According to DFT (r2SCAN), a (1 0 0) slab of MnSiON (Pca2_1, no. 29) (Mn termination above Si) has a mean in-plane tensile surface stress of -2.5 N/m. At the r2SCAN+rVV10 level, the (100) surface of C3H4KN7O (P21) (ending in 2 H over CN (out of CH2N), half a plane of N4O2, C, 2 H (out of CH2N) and C) shows a mean in-plane tensile surface stress of 0.1 N/m. At the DFT (r2SCAN) level, the (110) surface of B2 PdCu (Pm-3m) (ending in PdCu over PdCu) shows a mean in-plane tensile surface stress of 1.8 N/m. At the DFT (r2SCAN) level, the (10-11) surface of BaCu2SnS4 (P3121) (ending in half a plane of Ba over S) shows a mean in-plane tensile surface stress of 0.1 N/m. According to DFT (r2SCAN), a (1 0 0) slab of Ag4OF2 (C2/m, no. 12) (a half layer of F termination above 2 Ag) has a mean in-plane tensile surface stress of -0.6 N/m. According to r2SCAN+rVV10, a (1 0 0) slab of zinc-blende cadmium telluride (F-43m, no. 216) (a half layer of Cd termination above Te) has a mean in-plane tensile surface stress of 0.1 N/m. At the DFT (r2SCAN) level, a (0 0 1) slab of ScVP (P4/nmm, no. 129) (Sc termination above P) shows a mean in-plane tensile surface stress of 0.4 N/m. According to DFT (r2SCAN), a (1 3 1) slab of YNiGaGe2 (Cmmm, no. 65) (NiGaGe2 termination above 2 Y) has a mean in-plane tensile surface stress of 0.1 N/m. According to DFT (r2SCAN), the (100) surface of Ni2VSn (C2/m) (ending in half a plane of Sn over Ni) has a mean in-plane tensile surface stress of 3.6 N/m. According to r2SCAN+rVV10, a (2 0 1) slab of As2TeSe2 (C2/m, no. 12) (Se termination above Se and AsTe) has a mean in-plane tensile surface stress of 0.1 N/m. According to DFT (r2SCAN), a (10-11) slab of hexagonal Laves phase SmOs2 (a half layer of Os termination above SmOs) has a mean in-plane tensile surface stress of 3.0 N/m. According to DFT (r2SCAN), a (1 1 1) slab of MgTiZn2 (P4/mmm, no. 123) (MgTiZn2 termination above MgTiZn2) has a mean in-plane tensile surface stress of 0.6 N/m. At the DFT (r2SCAN) level, a (1 1 0) slab of L12 VPd3 (a half layer of VPd termination above 2 Pd) shows a mean in-plane tensile surface stress of 2.1 N/m. According to DFT (r2SCAN), a (10-11) slab of HfNb3O6 (R-3, no. 148) (O termination above O and HfNb) has a mean in-plane tensile surface stress of -0.4 N/m. According to DFT (r2SCAN), a (0 1 0) slab of orthorhombic lead zirconate (a half layer of O termination above O) has a mean in-plane tensile surface stress of 0.2 N/m. According to DFT (r2SCAN), the (001) surface of SmPdAl (Pnma) (ending in Sm over Pd) has a mean in-plane tensile surface stress of 2.5 N/m. At the DFT (r2SCAN) level, a (0 1 0) slab of Ni3Sn (Pmmn, no. 59) (a half layer of Ni termination above NiSn) shows a mean in-plane tensile surface stress of 1.1 N/m. According to DFT (r2SCAN), the (111) surface of beta-LiAl (Fd-3m) (ending in Li over Al) has a mean in-plane tensile surface stress of 1.4 N/m. According to DFT (r2SCAN), a (1 1 0) slab of AgPtTeO6 (C2/c, no. 15) (PtO (out of PtTeO2) termination above a half layer of O, a half layer of O, TeO (out of PtTeO2) and O) has a mean in-plane tensile surface stress of -0.6 N/m. According to DFT (r2SCAN), a (10-12) slab of LaNiSb (P6_3/mmc, no. 194) (NiSb termination above 2 La) has a mean in-plane tensile surface stress of 1.4 N/m. According to DFT (r2SCAN), a (10-12) slab of Zr2N2Se (P6_3/mmc, no. 194) (Zr termination above N) has a mean in-plane tensile surface stress of 0.7 N/m. According to DFT (r2SCAN), the (10-10) surface of Ti4SiN3 (P63/mmc) (ending in Si (out of Ti2SiN2) over 2 Ti (out of Ti4N2), 2 N (out of Ti2SiN2), Ti2Si (out of Ti2SiN2), Ti2N2 (out of Ti4N2), Ti2N2 (out of Ti2SiN2) and Ti2SiN2) has a mean in-plane tensile surface stress of 2.3 N/m. At the DFT (r2SCAN) level, the (013) surface of V6O13 (Fmmm) (ending in half a plane of O over O and O) shows a mean in-plane tensile surface stress of 0.4 N/m. At the DFT (r2SCAN) level, a (1 0 0) slab of half-Heusler MnPtSn (a half layer of Pt termination above MnSn) shows a mean in-plane tensile surface stress of 0.7 N/m. At the DFT (r2SCAN) level, the (100) surface of CeCoAl (C2/m) (ending in Al over Ce) shows a mean in-plane tensile surface stress of 1.5 N/m. According to DFT (r2SCAN), a (0 0 1) slab of Ba2In (Pnma, no. 62) (Ba termination above In) has a mean in-plane tensile surface stress of 0.3 N/m. According to DFT (r2SCAN), a (0 1 0) slab of Ca6Zn2O (P2_1/c, no. 14) (Ca termination above Ca and Zn) has a mean in-plane tensile surface stress of 0.6 N/m. At the DFT (r2SCAN) level, a (1 1 1) slab of NpOs2 (Fd-3m, no. 227) (a half layer of Os termination above Np) shows a mean in-plane tensile surface stress of 3.2 N/m. At the DFT (r2SCAN) level, a (1 1 0) slab of B2 RuGa (Pm-3m, no. 221) (RuGa termination above RuGa) shows a mean in-plane tensile surface stress of 3.5 N/m. At the DFT (r2SCAN) level, a (1 0 0) slab of CaMgGe (Pnma, no. 62) (Ca termination above Mg) shows a mean in-plane tensile surface stress of 0.7 N/m. According to DFT (r2SCAN), a (1 0 0) slab of CuB2S4O16 (P-1, no. 2) (O termination above O) has a mean in-plane tensile surface stress of 0.2 N/m. At the DFT (r2SCAN) level, the (001) surface of Y2RhSi2 (C2/m) (ending in Y over Si) shows a mean in-plane tensile surface stress of 1.3 N/m.